transition-state theory on rev-vdW-DF2//r²SCAN+rVV10 run on amorphous Al2O3 with 7.2 OH/nm², reaction O-[C5H15N2Si]* + MoO2Cl2 → O-MoOCl2(O[C5H15N2Si])* at a full inhibitor layer of tris(dimethylamino)(methyl)silane (bound by SiMe(NMe2)3 + H* → SiC5H15N2* + C2H7N; 1.8 per nm²), 1.11 nm² cell, gas at 10 Pa (remark: not checked against measurements; one patch of a glass that a learned potential made; other bonds change too; the slab has a lower form; with estimated vibrations) finished: lg(k/s⁻¹) for the reaction starting from the adsorbed state, 400 °C = 3.8
B3LYP-D4/C-PCM run on the fourth intermediate in the aqueous cleavage of the Si-O bond of Si(NH2)2(OH)-OSiH3 (a cluster model of silicon oxynitride) by water (helped by H3PO4), 3 further explicit waters, etchant at 1 mol/L, associative path; at this point: adduct finished: distance between the central Si and the leaving O = 1.763 Å